Q: What does HSE06 give for the Sc-P pair (ScSi–PSi) in 4H-carborundum (No. 186) (most stable configuration of each charge state) (remark: not checked against measurements)?
A: The relaxation volume in charge state 0 is 6.9 Å³, the slope of the defect formation energy versus biaxial strain in the (001) plane (tensile positive) for charge state 0 is -241 meV/%, the rate of change of the formation energy with uniaxial-stress tensile strain along [100], q = 0, lowest value over orientations is -119 meV/% and the highest slope of formation energy vs. tensile strain among defect orientations, uniaxial stress along [100], charge 0 is -82 meV/%.

Task: estimate the DD-r2SCAN result for the Zr-N pair (ZrGa–NO) in monoclinic gallium sesquioxide (most stable configuration of each charge state) (remark: the pair may not be bound; not checked against measurements).
Answer: ΔV_rel (q = +1, EF = EV) 10.6 Å³ and charge-state +1 relaxation volume, Fermi level pinned to the conduction band edge 17.8 Å³

Task: estimate the r2SCAN result for the Hf-C pair (HfSi–CO) in alpha-quartz silicon(IV) oxide (No. 154) (most stable configuration of each charge state) (remark: the pair may not be bound; not checked against measurements).
Answer: relaxation volume in charge state 0 30.1 Å³

Q: What does HSE06 give for the Ti-Mg pair (TiAl–MgAl) in w-aluminium nitride (most stable configuration of each charge state) (remark: not checked against measurements)?
A: The ΔV_rel (q = -1, EF = EV) is 9.6 Å³, the charge-state -1 relaxation volume, Fermi level pinned to the conduction band edge is 2.6 Å³, the slope of defect formation energy vs. (001) biaxial tensile strain, charge state -1, Fermi level at VBM is -372 meV/%, the rate of change of the formation energy with uniaxial-stress tensile strain along [100], q = -1, Fermi energy at the valence band edge, lowest value over orientations is -135 meV/% and the formation energy change per unit tensile strain under [100] uniaxial stress, highest value over orientations, q = -1, EF at the valence band maximum is -127 meV/%.

Q: What does r2SCAN give for the vacancy-Zr pair (VO–ZrSc) in cubic scandium sesquioxide (No. 206) (most stable configuration of each charge state) (remark: not checked against measurements)?
A: The relaxation volume in charge state 0 is 2.1 Å³.

Q: What does DD-r2SCAN give for the H-Y pair (H_i–Y_Hf) in baddeleyite-type hafnium(IV) oxide (most stable configuration of each charge state) (remark: the pair may not be bound; not checked against measurements)?
A: The ΔV_rel (q = -2, EF = EV) is 11.9 Å³, the charge-state -2 relaxation volume, Fermi level pinned to the conduction band edge is 9.4 Å³, the slope of defect formation energy vs. (001) biaxial tensile strain, charge state -2, Fermi level at VBM is -194 meV/% and the ∂E_form/∂ε for [100] uniaxial loading with free lateral relaxation, tensile strain positive, charge -2, Fermi energy at the VBM is -145 meV/%.

Task: estimate the r2SCAN result for C trapped at a vacancy of Si in VSi2 (P6222) (C next to 5 Si and 5 V) (remark: rough, from a coarse k-mesh).
Answer: defect relaxation volume -7.1 Å³

Task: estimate the r2SCAN result for the Li-Au pair (Li_i–Au_Si) in elemental silicon-I (most stable configuration of each charge state) (remark: the spin is unsure).
Answer: relaxation volume in charge state 0 8.9 Å³, slope of the defect formation energy versus biaxial strain in the (001) plane (tensile positive) for charge state 0 -68 meV/%, rate of change of the formation energy with uniaxial-stress tensile strain along [110], q = 0, lowest value over orientations -60 meV/% and highest slope of formation energy vs. tensile strain among defect orientations, uniaxial stress along [110], charge 0 -3 meV/%

Q: What does r2SCAN give for Be on Ga's site next to a vacancy of N in wurtzite GaN (P63mc) (in its lowest form at each charge) (remark: not checked against measurements)?
A: The ΔV_rel (q = +2, EF = EV) is 3.4 Å³, the charge-state +2 relaxation volume, Fermi level pinned to the conduction band edge is 14.9 Å³, the slope of defect formation energy vs. (001) biaxial tensile strain, charge state +2, Fermi level at VBM is -150 meV/%, the rate of change of the formation energy with uniaxial-stress tensile strain along [100], q = +2, Fermi energy at the valence band edge, lowest value over orientations is -63 meV/% and the formation energy change per unit tensile strain under [100] uniaxial stress, highest value over orientations, q = +2, EF at the valence band maximum is -25 meV/%.

Task: estimate the HSE06 result for the Ti-F pair (TiHf–FO) in HfZrO4 (hafnium zirconate) (No. 7) (ordered alloy, ground-state structure in each charge state) (remark: not checked against measurements).
Answer: ΔV_rel (q = -1, EF = EV) 2.5 Å³ and charge-state -1 relaxation volume, Fermi level pinned to the conduction band edge 0.7 Å³

Task: estimate the DD-r2SCAN result for Mg on Ga's site next to Sn on Ga's site in zinc-blende GaAs (F-43m) (in its lowest form at each charge).
Answer: relaxation volume in charge state 0 18.2 Å³, lower bound over defect orientations of the formation energy change per unit tensile biaxial strain in the (001) plane, defect charge 0 -99 meV/%, biaxial strain coefficient of the defect formation energy ((001) plane, tensile positive), highest value over all orientations, charge state 0 -95 meV/%, rate of change of the formation energy with uniaxial-stress tensile strain along [110], q = 0, lowest value over orientations -50 meV/% and highest slope of formation energy vs. tensile strain among defect orientations, uniaxial stress along [110], charge 0 -44 meV/%

Q: What does r2SCAN give for C hopping between interstitial positions in hexagonal N6Ta5 (No. 193) (C sits on an N site and kicks that N out at equilibrium, highest saddle for migration in the (001) plane, coordination 2 N, 3 Ta) (remark: the real crystal is probably full of vacancies, unlike this ideal one; rough, from a coarse k-mesh)?
A: The defect relaxation volume is 11.7 Å³.

Q: What does HSEsol give for F on O's site next to a vacancy of La in rhombohedral LaAlO3 (R-3c) (in its lowest form at each charge) (remark: rough, as the host's stress is far from linear; not checked against measurements)?
A: The ΔV_rel (q = -2, EF = EV) is -0.4 Å³, the charge-state -2 relaxation volume, Fermi level pinned to the conduction band edge is 3.2 Å³, the slope of defect formation energy vs. (001) biaxial tensile strain, charge state -2, Fermi level at VBM is 87 meV/%, the rate of change of the formation energy with uniaxial-stress tensile strain along [100], q = -2, Fermi energy at the valence band edge, lowest value over orientations is -63 meV/% and the formation energy change per unit tensile strain under [100] uniaxial stress, highest value over orientations, q = -2, EF at the valence band maximum is 56 meV/%.

Task: estimate the r2SCAN result for Ag at an interstitial site (Ag_i) in cubic boron nitride (at the energy minimum of the migration path) (remark: not checked against measurements).
Answer: ΔV_rel (q = +1, EF = EV) 22.5 Å³ and charge-state +1 relaxation volume, Fermi level pinned to the conduction band edge 23.0 Å³

Q: What does r2SCAN give for P trapped at a vacancy in Ta (Im-3m) (P next to 14 Ta) (remark: rough, from a coarse k-mesh)?
A: The defect relaxation volume is -5.2 Å³.

Task: estimate the r2SCAN result for the P-Mg pair (PIn–MgIn) in ZB indium monophosphide (most stable configuration of each charge state).
Answer: ΔV_rel (q = +1, EF = EV) -17.8 Å³, charge-state +1 relaxation volume, Fermi level pinned to the conduction band edge -4.1 Å³, lowest (most negative or least positive) strain derivative of the formation energy among defect orientations, (001) biaxial tension, charge state +1, Fermi level at the valence band maximum 59 meV/%, (dE_f/dε_∥)_max over orientations, (001) biaxial strain, tension positive, q = +1, EF = E_VBM 74 meV/%, rate of change of the formation energy with uniaxial-stress tensile strain along [110], q = +1, Fermi energy at the valence band edge, lowest value over orientations 26 meV/% and formation energy change per unit tensile strain under [110] uniaxial stress, highest value over orientations, q = +1, EF at the valence band maximum 37 meV/%